Calculated properties

TiPt8 (I4/mmm), dilute Cu solute / r2SCAN meta-GGA (remark: it replaces Ti; with a chemical potential of -4.39 eV for the replaced atom) / heat of solution from its element: -0.54 eV